The reaction MoO2Cl2 → MoO2Cl* + Cl* at a full inhibitor layer of pyridine (bound by pyridine → C5H4N* + H*; 3.8 per nm²), less one molecule per cell, on bare C54-TiSi2(001) (1.57 nm² cell) was studied in rev-vdW-DF2//r2SCAN+rVV10 (remark: not checked against measurements; from a constrained structure, not a true saddle; the slab has a lower form), where its ETS − E(separated reactants) equals -4.50 eV.

The etch step (*O)Si(CH3)3 + HF(g) + HF(g) → *OH + HF(g) + SiF(CH3)3(g) (HF breaking the last Si-O back bond, with a second HF as the proton's relay) on trimethylsilylated α-cristobalite SiO2(101) with 2.4 OSiMe3 and 2.4 OH per nm² (1.63 nm² surface cell) was studied in HSE06-D3(BJ)//r2SCAN+rVV10 (remark: not checked against measurements), where its coadsorption energy of the two molecules before reaction (negative = bound) equals -1.22 eV, its reaction energy ΔE = E(separated products) − E(separated reactants) equals -0.31 eV, its energy of the adsorbed product state with respect to the separated reactants equals -1.13 eV and its combined desorption energy of the two gas-phase products equals 0.82 eV.

Within optB88-vdW//rev-vdW-DF2, CHC(C)O* + O* -> CC(C)O* + OH* on Ru (10-15) (remark: the same calculation in rev-vdW-DF2 missed its lab check) is found to have an activation energy relative to the separately adsorbed reactants of 1.76 eV.

Within HSE06 on r2SCAN+rVV10 geometries, a rutile TiO2 supercell (8 formula units) with 4 Ge substituting for Ti (single stress-free SQS cell, Cm) (remark: not checked against measurements) is found to have a computed band gap Eg of 3.25 eV.

the aqueous cleavage of the Si-O bond of SiF-O at a corner of the cube Si8O12, whose other corners bear H (a cluster model of SiO2) by water (microsolvated by 3 additional waters, in pure water, associative channel, not the lowest located) was studied in ωB97M-V/SMD//B3LYP-D4 (remark: this method missed its lab check), where its overall free-energy barrier ΔG‡ (25 °C, largest climb from the reactants or any earlier minimum) equals 65.0 kJ/mol.

A free-standing 1.05 nm diameter [100] nanowire of NiSi2 in Fm-3m (36 atoms per repeat, as Ni12Si24) was studied in PBEsol on rescaled r2SCAN geometries, where its Fermi-level DOS per atom equals 0.300 states/(eV atom).

H elimination from cyclo[CCCHCHCHCH]* to give cyclo[CCCCHCHCH]* + H* on the Si-terminated (112) face of tetragonal WSi2 was studied in harmonic transition-state theory on RPBE//rev-vdW-DF2 (remark: a much lower path may exist), where its log₁₀ of the forward rate constant kf (s⁻¹) at 200 °C equals -3.2, its log₁₀ of the forward rate constant kf (s⁻¹) at 300 °C equals -0.5, its log₁₀ of the forward rate constant kf (s⁻¹) at 400 °C equals 1.4 and its lg(k_rev/s⁻¹) at 300 °C, site-normalised, unit coverages equals -2.2.

the gas-phase reaction Ru(acnac)2 → Ru(acnac) + acnac (acnac: 4-methylamino-3-penten-2-onato) was studied in r2SCAN-D4//PBE0-D3(BJ) (remark: not checked against measurements), where its bond dissociation enthalpy at 298 K equals 436.7 kJ/mol.

Within HSE06 on r2SCAN geometries, a single Cu impurity atom in glassy SiOₓ with x = 1.75 (cell average, taking the minimum-energy configuration from each cell) (remark: not checked against measurements; the glass is a bond-switching model; charge or spin leaves the guest in some cells; an electronic state is unsure; inside a band) is found to have a trap level Et − Ev (+/2+) of -0.47 eV.

Within transition-state theory on r2SCAN+rVV10, (cyclopentadienyl)tris(dimethylamido)hafnium adsorbed on a full inhibitor layer of butylphosphonic acid (bound by BuPO3H2 → PC4H10O3* + ½ H2; 5.4 per nm²), less one molecule per cell, on clean (111) surface of copper (1.48 nm² surface unit cell, gas-phase pressure of 10 Pa) (remark: not checked against measurements; the reference layer relaxed to a lower form; with estimated vibrations) is found to have a log10 of the equilibrium fractional coverage of the molecular (non-dissociated) precursor state at 250 °C, ignoring its reactions of -10.4.

Within DD-r2SCAN, Si-site Ag in 4H-silicon carbide in P63mc, hexagonal (Si_h site, net magnetic moment 2 μB when the charge is -1 and 1 μB when it is -2) (remark: the spin is unsure) is found to have a trap level Et − Ev (2−/−) of 2.19 eV and a trap depth Ec − Et (2−/−) of 1.32 eV.

F on P's site in zinc-blende InP in F-43m (charge +2, F relaxed off the site, no free-carrier scattering, 1e20 defects/cm³) was studied in r2SCAN + T-matrix and Boltzmann transport (remark: this method missed its lab check on dopants that give free carriers; rough, as a distortion around the defect is nearly unstable), where its ⟨τph-def⁻¹⟩ at 0.5 THz (mass difference only) equals 0.00054 ns⁻¹, its ⟨τph-def⁻¹⟩ at 1 THz (mass difference only) equals 0.011 ns⁻¹, its ⟨τph-def⁻¹⟩ at 1.5 THz (mass difference only) equals 0.091 ns⁻¹, its ⟨τph-def⁻¹⟩ at 2 THz (mass difference only) equals 0.47 ns⁻¹ and its ⟨τph-def⁻¹⟩ at 3 THz (mass difference only) equals 0.35 ns⁻¹.

the gas-phase dissociative ionization e⁻ + SnCl3(OEt) → SnCl2(OEt) + Cl⁺ + 2 e⁻ was studied in r2SCAN-D4//ωB97X-D3(BJ) (remark: not checked against measurements), where its thermochemical threshold at 0 K equals 16.50 eV.

the gas-phase reaction ReCp(CO)2(NCMe) → ReCp(CO)(NCMe) + CO (NCMe: acetonitrile) was studied in a collision-limit estimate on ωB97M(2)//PBE0-D3(BJ) (remark: not checked against measurements; a ground state's spin is unsure), where its upper bound on log10(k∞/s⁻¹) at 200 °C equals -12.8, its upper bound on log10(k∞/s⁻¹) at 300 °C equals -7.4 and its upper bound on log10(k∞/s⁻¹) at 400 °C equals -3.6.

Within r²SCAN, oxygen interstitial (O_i) in low-density amorphous InGaZnO4, density 5.53 g/cc (charge -1, with O bonded to Zn at 1.92 Å, Ga at 2.03 Å, In at 2.62 Å) (remark: a learned potential made the glass) is found to have a net Bader charge of that oxygen atom of -0.83 e.

Within r2SCAN+rVV10//rev-vdW-DF2, an adlayer of acac on Al/Ir-terminated IrAl(110) (1.02 nm² cell, acac: acetylacetonate) (remark: not checked against measurements; lies above a mixture of thinner and denser layers in rev-vdW-DF2) is found to have an average formation energy ΔE_form per adsorbed species at 3.9 adsorbates/nm², with gaseous CH4, H2O and H2 as references of 5.16 eV.